Simulation summary

[PBEsol+DMFT] LiRhTe2 (space group R-3m): largest paramagnetic-state d-shell local moment at long times = 0.039 Bohr magnetons, instantaneous d-shell moment (maximum over sites) = 1.126 Bohr magnetons
[PBEsol+DMFT] Ti3Mo3Ge2Si (space group P-62m), uniaxially strained by -1% along [0001]: largest paramagnetic-state d-shell local moment at long times = 0.151 Bohr magnetons, instantaneous d-shell moment (maximum over sites) = 1.752 Bohr magnetons, quasiparticle mass renormalization = 1.141
[PBEsol+DMFT] Ti3W2Si2C7 (space group R3m): largest paramagnetic-state d-shell local moment at long times = 0.000 Bohr magnetons, instantaneous d-shell moment (maximum over sites) = 1.477 Bohr magnetons, quasiparticle mass renormalization = 1.014
[PBEsol+DMFT] ordered Sc2Hf0.5Ti0.5In3 (space group I4/mmm), (001) biaxial strain, ε = +2.25%: largest paramagnetic-state d-shell local moment at long times = 0.525 Bohr magnetons, instantaneous d-shell moment (maximum over sites) = 1.695 Bohr magnetons, quasiparticle mass renormalization = 1.102
[PBEsol+DMFT] NbCoNiAl (space group F-43m), +2% [111] uniaxial strain, lateral dimensions fixed: largest paramagnetic-state d-shell local moment at long times = 0.500 Bohr magnetons, instantaneous d-shell moment (maximum over sites) = 1.725 Bohr magnetons, quasiparticle mass renormalization = 1.592
[PBEsol+DMFT] AlW2Ti (space group Imm2): largest paramagnetic-state d-shell local moment at long times = 0.103 Bohr magnetons, instantaneous d-shell moment (maximum over sites) = 1.592 Bohr magnetons, quasiparticle mass renormalization = 1.067
[PBEsol+DMFT] VWPt2 (space group C2/m): largest paramagnetic-state d-shell local moment at long times = 0.371 Bohr magnetons, instantaneous d-shell moment (maximum over sites) = 1.899 Bohr magnetons, quasiparticle mass renormalization = 1.231
[PBEsol+DMFT] ordered Hf0.5Ti0.5S3 (space group Pm): largest paramagnetic-state d-shell local moment at long times = 0.038 Bohr magnetons, instantaneous d-shell moment (maximum over sites) = 1.478 Bohr magnetons
[PBEsol+DMFT] Y2Co2In (space group Immm), on the lattice of Y2Ir2In: largest paramagnetic-state d-shell local moment at long times = 0.417 Bohr magnetons, instantaneous d-shell moment (maximum over sites) = 1.509 Bohr magnetons, quasiparticle mass renormalization = 1.534
[PBEsol+DMFT] NiTe (space group R-3m), uniaxially strained by +2% along [1-100]: largest paramagnetic-state d-shell local moment at long times = 0.078 Bohr magnetons, instantaneous d-shell moment (maximum over sites) = 1.009 Bohr magnetons, quasiparticle mass renormalization = 1.329
[PBEsol+DMFT] FeSi (space group Pm-3m): largest paramagnetic-state d-shell local moment at long times = 0.108 Bohr magnetons, instantaneous d-shell moment (maximum over sites) = 1.552 Bohr magnetons, quasiparticle mass renormalization = 1.282
[PBEsol+DMFT] Ni3N (space group P6322), +1.2% biaxial strain in the (10-10) plane: largest paramagnetic-state d-shell local moment at long times = 0.103 Bohr magnetons, instantaneous d-shell moment (maximum over sites) = 1.074 Bohr magnetons, quasiparticle mass renormalization = 1.553
[PBEsol+DMFT] WNb2Si2 (space group P4/mbm): largest paramagnetic-state d-shell local moment at long times = 0.000 Bohr magnetons, instantaneous d-shell moment (maximum over sites) = 1.705 Bohr magnetons, quasiparticle mass renormalization = 1.053
[PBEsol+DMFT] TiVNb2N2 (space group Imm2): largest paramagnetic-state d-shell local moment at long times = 0.368 Bohr magnetons, instantaneous d-shell moment (maximum over sites) = 1.896 Bohr magnetons, quasiparticle mass renormalization = 1.257
[PBEsol+DMFT] NbMo2 (space group Fmmm): largest paramagnetic-state d-shell local moment at long times = 0.033 Bohr magnetons, instantaneous d-shell moment (maximum over sites) = 1.755 Bohr magnetons, quasiparticle mass renormalization = 1.095
[PBEsol+DMFT] BaMnWO6 (space group P312), +2% [11-20] uniaxial strain, lateral dimensions fixed: largest paramagnetic-state d-shell local moment at long times = 2.962 Bohr magnetons, instantaneous d-shell moment (maximum over sites) = 3.165 Bohr magnetons
[PBEsol+DMFT] CoPt3 (space group C2/m), +3.6% biaxial strain parallel to (001), zero out-of-plane strain: largest paramagnetic-state d-shell local moment at long times = 1.884 Bohr magnetons, instantaneous d-shell moment (maximum over sites) = 2.016 Bohr magnetons
[PBEsol+DMFT] NiIn2 (space group Fm-3m), (001) biaxial strain, ε = -1%: largest paramagnetic-state d-shell local moment at long times = 0.023 Bohr magnetons, instantaneous d-shell moment (maximum over sites) = 0.942 Bohr magnetons, quasiparticle mass renormalization = 1.139
[PBEsol+DMFT] ZrNbCN (space group Pmma): largest paramagnetic-state d-shell local moment at long times = 0.048 Bohr magnetons, instantaneous d-shell moment (maximum over sites) = 1.645 Bohr magnetons, quasiparticle mass renormalization = 1.040
[PBEsol+DMFT] SrRu2S4O2 (space group C2), (001) biaxial strain, ε = -2%: largest paramagnetic-state d-shell local moment at long times = 0.290 Bohr magnetons, instantaneous d-shell moment (maximum over sites) = 1.658 Bohr magnetons, quasiparticle mass renormalization = 1.222
[PBEsol+DMFT] FePdPt2 (space group P4/mmm), uniaxially strained by +0.75% along [110]: largest paramagnetic-state d-shell local moment at long times = 2.934 Bohr magnetons, instantaneous d-shell moment (maximum over sites) = 3.065 Bohr magnetons
[PBEsol+DMFT] MoSiGe (space group P3_212), under 9 GPa: largest paramagnetic-state d-shell local moment at long times = 0.000 Bohr magnetons, instantaneous d-shell moment (maximum over sites) = 1.684 Bohr magnetons
[PBEsol+DMFT] Y2PdAg (space group P4/mmm): largest paramagnetic-state d-shell local moment at long times = 0.010 Bohr magnetons, instantaneous d-shell moment (maximum over sites) = 0.747 Bohr magnetons, quasiparticle mass renormalization = 1.004
[PBEsol+DMFT] Fe2CoSi (space group F-43m), same cell size and shape as Fe2CoGe: largest paramagnetic-state d-shell local moment at long times = 2.506 Bohr magnetons, instantaneous d-shell moment (maximum over sites) = 2.724 Bohr magnetons